Relaxed structures from a DFT study of interstitial Cl at the 90° Shockley partial in Si (Fd-3m)

They can include metastable forms and reference structures, such as a clean host or a free molecule. Learned potentials proposed many of the starting structures, and made any amorphous part.

The defect in the dipole's cell (ClSi576, charge +1), relaxed in r2SCAN:
577
Lattice="18.8433 -18.9121 -0.0004 21.0148 18.9121 -0.0003 0 0 15.3992" pbc="T T T"
Si 23.082 -12.99 0.045
Si 18.67 -12.201 0.042
Si 25.254 -12.158 0.036
Si 11.929 -9.848 0.037
Si 18.638 -9.841 -0.002
Si 14.168 -9.048 0.002
Si 30.717 5.795 0.05
Si 26.255 9.064 0.01
Si 21.785 9.856 0.001
Si 28.494 9.862 0.039
Si 15.181 12.154 0.028
Si 21.756 12.215 0.04
Si 17.35 12.994 0.037
Si 21.006 -16.149 0.103
Si 16.55 -15.348 0.095
Si 16.453 -12.988 0.051
Si 7.476 -6.651 0.056
Si 9.707 -5.785 0.05
Si 9.697 -3.369 0.07
Si 31.876 -3.003 0.07
Si 5.07 -2.744 0.111
Si 35.351 2.756 0.109
Si 8.644 2.897 0.129
Si 30.728 3.374 0.066
Si 4.338 3.57 0.103
Si 32.948 6.664 0.054
Si 23.97 13.005 0.052
Si 17.259 15.345 0.087
Si 23.874 15.364 0.094
Si 19.429 16.163 0.097
Si 37.952 -0.392 0.183
Si 2.482 0.407 0.194
Si 35.694 0.399 0.231
Si 31.566 -0.712 0.348
Si 4.739 -0.389 0.262
Si 9.089 0.62 0.533
Si 29.285 -0.928 0.805
Si 11.358 0.628 1.423
Si 15.741 -0.397 1.69
Si 24.687 0.428 1.682
Si 26.376 -5.913 1.84
Si 26.441 -3.567 1.787
Si 13.149 -3.473 1.824
Si 19.903 -3.541 1.826
Si 28.681 -2.952 1.777
Si 15.45 -2.742 1.818
Si 22.141 -2.735 1.814
Si 22.421 -0.385 1.755
Si 18.003 0.394 1.753
Si 18.282 2.743 1.816
Si 24.961 2.771 1.834
Si 11.773 2.909 1.783
Si 13.988 3.593 1.802
Si 20.516 3.553 1.83
Si 14.053 5.931 1.841
Si 15.292 -9.839 1.932
Si 21.948 -9.84 1.917
Si 28.52 -9.8 1.862
Si 17.525 -9.055 1.918
Si 24.146 -9.033 1.906
Si 30.743 -6.793 1.853
Si 17.559 -6.692 1.876
Si 24.168 -6.687 1.864
Si 13.086 -5.853 1.88
Si 19.793 -5.901 1.866
Si 27.257 3.488 1.856
Si 20.628 5.912 1.87
Si 27.335 5.871 1.896
Si 16.259 6.697 1.865
Si 22.859 6.708 1.882
Si 9.684 6.796 1.859
Si 16.286 9.039 1.904
Si 22.897 9.071 1.921
Si 11.904 9.803 1.861
Si 18.479 9.851 1.916
Si 25.128 9.858 1.936
Si 17.693 -16.14 2.025
Si 19.891 -15.346 2.02
Si 13.083 -13.019 1.987
Si 19.786 -12.99 1.972
Si 15.313 -12.211 1.97
Si 21.984 -12.195 1.963
Si 10.814 -9.023 1.963
Si 10.828 -6.618 1.963
Si 32.929 -6.011 1.965
Si 6.32 -5.881 1.986
Si 32.892 -3.687 2.039
Si 6.247 -3.509 2.022
Si 35.008 -2.771 2.024
Si 8.468 -2.646 2.031
Si 31.932 2.648 2.039
Si 5.436 2.77 2.038
Si 34.162 3.518 2.024
Si 7.565 3.661 2.041
Si 7.506 5.992 1.967
Si 29.596 6.631 1.966
Si 29.609 9.037 1.965
Si 18.447 12.205 1.959
Si 25.107 12.227 1.971
Si 20.643 13.005 1.97
Si 20.541 15.361 2.016
Si 22.736 16.157 2.026
Si 1.411 -0.396 2.111
Si 39.018 0.412 2.104
Si 34.624 -0.426 2.176
Si 5.805 0.424 2.21
Si 32.335 0.288 2.326
Cl 29.163 0.659 2.281
Si 8.085 -0.309 2.393
Si 12.373 -0.304 3.417
Si 25.621 -0.399 3.648
Si 14.666 0.404 3.589
Si 16.553 -3.539 3.749
Si 23.199 -3.534 3.745
Si 18.815 -2.751 3.746
Si 25.428 -2.756 3.728
Si 12.026 -2.645 3.741
Si 19.08 -0.401 3.682
Si 21.335 0.413 3.685
Si 14.995 2.747 3.718
Si 17.216 3.536 3.743
Si 10.771 3.757 3.734
Si 18.637 -9.842 3.848
Si 25.226 -9.823 3.835
Si 20.852 -9.049 3.837
Si 27.423 -9.048 3.788
Si 14.198 -6.665 3.81
Si 20.882 -6.691 3.796
Si 27.426 -6.726 3.769
Si 29.647 -6.054 3.766
Si 16.453 -5.902 3.795
Si 23.097 -5.89 3.786
Si 29.676 -3.745 3.752
Si 21.599 2.764 3.754
Si 23.855 3.563 3.765
Si 17.324 5.892 3.785
Si 23.964 5.925 3.805
Si 10.778 6.061 3.771
Si 12.998 6.735 3.769
Si 19.536 6.7 3.798
Si 26.217 6.695 3.825
Si 13.004 9.055 3.787
Si 19.573 9.058 3.837
Si 15.204 9.82 3.835
Si 16.551 -15.348 3.941
Si 16.453 -12.988 3.9
Si 23.082 -12.989 3.894
Si 18.669 -12.201 3.891
Si 25.255 -12.157 3.885
Si 11.929 -9.842 3.888
Si 14.169 -9.046 3.852
Si 7.477 -6.649 3.905
Si 9.707 -5.784 3.9
Si 9.698 -3.368 3.919
Si 28.291 2.869 3.927
Si 30.713 5.813 3.911
Si 32.948 6.671 3.908
Si 26.252 9.073 3.857
Si 21.786 9.856 3.85
Si 28.495 9.864 3.888
Si 15.181 12.15 3.884
Si 21.757 12.215 3.889
Si 17.349 12.997 3.889
Si 23.971 13.006 3.901
Si 17.256 15.349 3.944
Si 23.874 15.364 3.943
Si 19.428 16.163 3.948
Si 21.006 -16.149 3.952
Si 31.801 -2.896 3.968
Si 5.071 -2.744 3.96
Si 37.943 -0.393 4.031
Si 2.482 0.406 4.042
Si 27.747 0.554 3.982
Si 35.352 2.757 3.955
Si 8.645 2.897 3.978
Si 30.707 3.399 3.956
Si 4.339 3.57 3.952
Si 4.739 -0.389 4.111
Si 35.681 0.4 4.084
Si 31.346 -0.619 4.347
Si 9.09 0.62 4.382
Si 11.359 0.628 5.272
Si 29.094 -0.638 5.384
Si 15.742 -0.397 5.538
Si 28.634 -2.917 5.645
Si 22.365 -0.38 5.628
Si 18.003 0.394 5.601
Si 24.605 0.436 5.605
Si 11.774 2.909 5.633
Si 28.521 -9.798 5.711
Si 30.744 -6.792 5.702
Si 17.558 -6.691 5.726
Si 24.161 -6.697 5.716
Si 13.087 -5.851 5.73
Si 19.791 -5.901 5.717
Si 26.368 -5.934 5.693
Si 26.422 -3.596 5.666
Si 13.15 -3.471 5.674
Si 19.898 -3.542 5.677
Si 15.451 -2.741 5.668
Si 22.134 -2.734 5.67
Si 18.28 2.742 5.665
Si 24.93 2.787 5.707
Si 13.988 3.593 5.651
Si 20.513 3.554 5.682
Si 14.053 5.93 5.689
Si 20.627 5.912 5.719
Si 16.259 6.695 5.715
Si 22.857 6.711 5.735
Si 9.685 6.798 5.707
Si 11.905 9.803 5.708
Si 13.09 -13.012 5.836
Si 19.784 -12.992 5.821
Si 15.318 -12.207 5.82
Si 21.982 -12.198 5.813
Si 15.294 -9.836 5.781
Si 21.945 -9.845 5.767
Si 17.526 -9.054 5.768
Si 10.816 -9.015 5.815
Si 24.141 -9.04 5.756
Si 10.829 -6.612 5.814
Si 32.924 -5.993 5.807
Si 6.321 -5.881 5.835
Si 27.189 3.63 5.822
Si 7.506 5.993 5.816
Si 27.308 5.972 5.793
Si 29.593 6.653 5.829
Si 16.287 9.037 5.754
Si 22.897 9.073 5.771
Si 29.611 9.053 5.819
Si 18.48 9.851 5.766
Si 25.127 9.86 5.788
Si 18.448 12.205 5.807
Si 25.108 12.229 5.82
Si 20.643 13.005 5.819
Si 17.692 -16.14 5.872
Si 19.89 -15.347 5.868
Si 32.874 -3.662 5.882
Si 6.249 -3.509 5.871
Si 34.998 -2.761 5.875
Si 8.469 -2.646 5.88
Si 39.015 0.412 5.95
Si 31.956 2.669 5.893
Si 5.437 2.771 5.887
Si 34.181 3.527 5.871
Si 7.566 3.662 5.89
Si 20.542 15.361 5.865
Si 22.737 16.157 5.874
Si 1.41 -0.396 5.957
Si 34.624 -0.414 6.037
Si 5.808 0.425 6.058
Si 8.087 -0.309 6.241
Si 32.342 0.324 6.207
Si 12.372 -0.304 7.268
Si 28.028 0.331 7.317
Si 14.666 0.404 7.439
Si 19.06 -0.4 7.543
Si 25.734 -0.392 7.462
Si 27.422 -9.054 7.639
Si 20.883 -6.691 7.646
Si 27.427 -6.735 7.621
Si 29.648 -6.066 7.617
Si 16.452 -5.902 7.646
Si 23.097 -5.888 7.636
Si 29.659 -3.763 7.584
Si 16.55 -3.54 7.6
Si 23.197 -3.531 7.598
Si 18.811 -2.752 7.599
Si 25.417 -2.737 7.577
Si 12.027 -2.645 7.591
Si 21.304 0.417 7.556
Si 14.994 2.746 7.567
Si 28.388 2.68 7.631
Si 21.584 2.768 7.613
Si 17.216 3.534 7.594
Si 23.835 3.571 7.634
Si 10.771 3.757 7.583
Si 17.325 5.888 7.633
Si 10.778 6.062 7.62
Si 12.998 6.734 7.618
Si 19.536 6.699 7.648
Si 13.005 9.054 7.635
Si 16.456 -12.986 7.749
Si 23.082 -12.991 7.744
Si 18.671 -12.2 7.74
Si 25.254 -12.159 7.735
Si 11.93 -9.842 7.737
Si 18.638 -9.841 7.698
Si 25.225 -9.826 7.685
Si 14.17 -9.045 7.702
Si 20.853 -9.049 7.687
Si 14.198 -6.665 7.66
Si 23.956 5.934 7.664
Si 26.197 6.741 7.712
Si 19.574 9.057 7.685
Si 26.243 9.105 7.728
Si 15.203 9.825 7.68
Si 21.786 9.856 7.701
Si 28.493 9.873 7.744
Si 15.179 12.158 7.725
Si 21.759 12.215 7.738
Si 17.349 12.998 7.736
Si 21.006 -16.149 7.801
Si 16.557 -15.346 7.791
Si 7.477 -6.643 7.758
Si 9.708 -5.78 7.751
Si 9.698 -3.366 7.77
Si 31.784 -2.894 7.81
Si 5.073 -2.744 7.809
Si 35.36 2.76 7.806
Si 8.645 2.897 7.828
Si 30.725 3.394 7.781
Si 4.339 3.57 7.801
Si 30.717 5.81 7.758
Si 32.95 6.671 7.756
Si 23.972 13.006 7.751
Si 17.255 15.351 7.789
Si 23.878 15.364 7.791
Si 19.429 16.163 7.796
Si 37.951 -0.392 7.881
Si 2.487 0.407 7.886
Si 35.694 0.403 7.936
Si 4.742 -0.389 7.957
Si 31.339 -0.612 8.193
Si 9.089 0.62 8.232
Si 29.078 -0.62 9.118
Si 11.358 0.627 9.123
Si 15.734 -0.397 9.393
Si 24.655 0.415 9.404
Si 30.747 -6.801 9.549
Si 26.371 -5.925 9.54
Si 26.437 -3.586 9.502
Si 13.148 -3.472 9.525
Si 19.898 -3.542 9.528
Si 28.653 -2.902 9.476
Si 15.448 -2.742 9.519
Si 22.133 -2.734 9.519
Si 22.398 -0.384 9.459
Si 17.991 0.395 9.46
Si 18.273 2.743 9.52
Si 24.962 2.76 9.534
Si 11.773 2.909 9.483
Si 13.988 3.591 9.501
Si 20.503 3.557 9.539
Si 14.053 5.929 9.538
Si 15.294 -9.836 9.631
Si 21.947 -9.843 9.617
Si 28.521 -9.802 9.561
Si 17.526 -9.053 9.618
Si 24.143 -9.038 9.605
Si 17.559 -6.691 9.576
Si 24.165 -6.694 9.564
Si 13.086 -5.852 9.581
Si 19.792 -5.901 9.567
Si 27.262 3.502 9.556
Si 20.622 5.915 9.574
Si 27.332 5.884 9.599
Si 16.26 6.692 9.561
Si 22.851 6.715 9.591
Si 9.685 6.794 9.557
Si 16.289 9.032 9.595
Si 22.894 9.077 9.626
Si 11.907 9.797 9.558
Si 18.481 9.849 9.613
Si 17.698 -16.139 9.722
Si 19.894 -15.345 9.718
Si 13.092 -13.012 9.685
Si 19.787 -12.99 9.671
Si 15.32 -12.206 9.669
Si 21.984 -12.197 9.662
Si 10.815 -9.02 9.664
Si 10.828 -6.616 9.664
Si 32.926 -5.995 9.652
Si 6.32 -5.878 9.688
Si 32.874 -3.663 9.715
Si 6.248 -3.507 9.723
Si 35.001 -2.764 9.721
Si 8.469 -2.645 9.731
Si 31.962 2.662 9.73
Si 5.435 2.77 9.737
Si 34.184 3.528 9.718
Si 7.564 3.66 9.74
Si 7.506 5.991 9.666
Si 29.594 6.639 9.671
Si 29.609 9.044 9.667
Si 25.12 9.876 9.653
Si 18.452 12.203 9.652
Si 25.104 12.24 9.679
Si 20.646 13.004 9.667
Si 20.548 15.359 9.709
Si 22.742 16.156 9.722
Si 1.422 -0.396 9.804
Si 39.034 0.415 9.792
Si 34.636 -0.416 9.882
Si 5.805 0.424 9.909
Si 32.355 0.319 10.043
Si 8.085 -0.308 10.092
Si 12.37 -0.304 11.12
Si 28.031 0.33 11.052
Si 25.745 -0.393 11.291
Si 14.662 0.404 11.294
Si 29.671 -3.764 11.414
Si 23.206 -3.53 11.444
Si 18.811 -2.751 11.448
Si 25.429 -2.737 11.417
Si 12.025 -2.646 11.442
Si 19.074 -0.401 11.386
Si 21.326 0.412 11.389
Si 14.991 2.747 11.42
Si 17.212 3.537 11.448
Si 10.77 3.756 11.434
Si 18.639 -9.839 11.548
Si 25.225 -9.826 11.534
Si 27.423 -9.054 11.487
Si 20.854 -9.047 11.537
Si 14.198 -6.666 11.51
Si 20.885 -6.69 11.495
Si 27.428 -6.734 11.466
Si 29.65 -6.068 11.459
Si 16.452 -5.902 11.496
Si 23.099 -5.886 11.484
Si 16.55 -3.54 11.45
Si 28.398 2.661 11.455
Si 21.599 2.763 11.453
Si 23.858 3.557 11.461
Si 17.32 5.893 11.486
Si 23.965 5.92 11.505
Si 10.778 6.06 11.471
Si 12.998 6.73 11.468
Si 19.532 6.702 11.502
Si 26.219 6.688 11.527
Si 13.007 9.048 11.483
Si 19.571 9.059 11.538
Si 15.208 9.811 11.522
Si 16.56 -15.343 11.64
Si 16.458 -12.985 11.599
Si 23.081 -12.991 11.594
Si 18.673 -12.199 11.59
Si 25.254 -12.159 11.585
Si 11.93 -9.845 11.587
Si 14.169 -9.046 11.552
Si 7.476 -6.649 11.607
Si 9.707 -5.784 11.601
Si 9.697 -3.368 11.62
Si 30.731 3.382 11.62
Si 30.719 5.8 11.603
Si 32.95 6.668 11.604
Si 26.253 9.069 11.562
Si 21.783 9.858 11.554
Si 28.493 9.865 11.591
Si 15.19 12.139 11.557
Si 21.756 12.217 11.591
Si 17.355 12.992 11.582
Si 23.968 13.011 11.607
Si 17.269 15.344 11.626
Si 23.874 15.368 11.646
Si 19.439 16.161 11.639
Si 21.005 -16.149 11.653
Si 31.8 -2.909 11.652
Si 5.071 -2.743 11.661
Si 37.975 -0.392 11.719
Si 2.483 0.407 11.741
Si 35.366 2.761 11.651
Si 8.644 2.897 11.678
Si 4.338 3.569 11.652
Si 4.74 -0.388 11.811
Si 35.731 0.408 11.763
Si 31.359 -0.625 12.014
Si 9.087 0.62 12.083
Si 29.073 -0.633 12.841
Si 11.355 0.628 12.974
Si 15.741 -0.397 13.242
Si 24.664 0.414 13.24
Si 26.448 -3.589 13.344
Si 28.668 -2.906 13.309
Si 22.406 -0.384 13.303
Si 18.004 0.394 13.306
Si 11.771 2.909 13.334
Si 28.52 -9.801 13.41
Si 30.752 -6.806 13.389
Si 17.56 -6.691 13.425
Si 24.166 -6.693 13.412
Si 13.085 -5.853 13.431
Si 19.793 -5.9 13.416
Si 26.374 -5.927 13.386
Si 13.149 -3.473 13.375
Si 19.9 -3.542 13.376
Si 15.449 -2.742 13.369
Si 22.136 -2.734 13.363
Si 18.281 2.742 13.367
Si 24.965 2.758 13.377
Si 27.265 3.49 13.386
Si 13.986 3.593 13.353
Si 20.515 3.552 13.382
Si 14.051 5.931 13.391
Si 20.627 5.911 13.42
Si 27.336 5.872 13.443
Si 16.257 6.698 13.415
Si 22.859 6.707 13.433
Si 9.684 6.795 13.408
Si 11.907 9.793 13.406
Si 13.094 -13.012 13.533
Si 19.785 -12.991 13.522
Si 15.321 -12.206 13.519
Si 21.983 -12.197 13.513
Si 15.295 -9.836 13.481
Si 21.947 -9.843 13.466
Si 17.527 -9.053 13.468
Si 10.814 -9.023 13.513
Si 24.144 -9.037 13.454
Si 10.828 -6.618 13.513
Si 32.943 -6.032 13.485
Si 6.319 -5.881 13.537
Si 32.92 -3.715 13.524
Si 7.505 5.992 13.517
Si 29.595 6.632 13.516
Si 16.285 9.04 13.452
Si 29.61 9.038 13.515
Si 22.897 9.07 13.472
Si 18.478 9.851 13.466
Si 25.128 9.855 13.49
Si 18.448 12.204 13.506
Si 25.107 12.226 13.523
Si 20.642 13.006 13.52
Si 17.692 -16.14 13.575
Si 19.89 -15.347 13.57
Si 6.247 -3.509 13.573
Si 35.024 -2.774 13.557
Si 8.467 -2.646 13.581
Si 31.97 2.66 13.574
Si 5.436 2.77 13.588
Si 34.188 3.528 13.566
Si 7.565 3.661 13.59
Si 20.542 15.361 13.564
Si 22.736 16.159 13.576
Si 1.413 -0.394 13.661
Si 34.688 -0.421 13.695
Si 39.021 0.413 13.652
Si 32.435 0.322 13.815
Si 5.805 0.424 13.761
Si 8.084 -0.31 13.943
Si 28.02 0.323 14.757
Si 12.371 -0.305 14.968
Si 25.751 -0.405 15.127
Si 14.665 0.404 15.14
Si 29.704 -3.781 15.249
Si 19.082 -0.401 15.237
Si 21.338 0.411 15.238
Si 27.422 -9.052 15.339
Si 20.885 -6.691 15.345
Si 27.424 -6.731 15.316
Si 29.651 -6.084 15.302
Si 16.453 -5.902 15.345
Si 23.1 -5.888 15.332
Si 16.552 -3.54 15.3
Si 23.202 -3.532 15.29
Si 18.815 -2.752 15.297
Si 25.425 -2.742 15.253
Si 12.025 -2.646 15.291
Si 28.394 2.65 15.296
Si 14.994 2.747 15.268
Si 21.603 2.762 15.302
Si 17.216 3.537 15.294
Si 23.862 3.557 15.306
Si 10.77 3.757 15.284
Si 17.323 5.892 15.335
Si 10.777 6.062 15.321
Si 12.997 6.736 15.32
Si 19.536 6.7 15.348
Si 13.004 9.055 15.338
Si 25.225 -9.824 15.384
Si 20.853 -9.049 15.386
Si 14.198 -6.667 15.36
Si 23.967 5.919 15.353
Si 26.221 6.682 15.373
Si 19.572 9.058 15.387
Si 15.203 9.823 15.383
